Computed values

| Compound | Space group | Functional | Result |
|---|---|---|---|
| BaNiGa3 | I4mm | DFT (r2SCAN) | unscreened plasma energy of free electrons 4.86 eV; least unscreened plasma energy over polarisations 4.07 eV; lowest plasmon 11.79 eV; plasmonic quality −ε1/ε2 at 633 nm 0.47; sunlight absorbed by an opaque piece 38 %; daylight through a 10 nm film 32 % |
| K2EuIO6 | Fm-3m | DFT (r2SCAN) | electrons per atom (filled shells, I 5p) 1.4; band centre from the valence band top (filled shells, I 5p) -6.06 eV; electrons per atom (filled shells, O 2p) 5.0; band centre from the valence band top (filled shells, O 2p) -2.16 eV |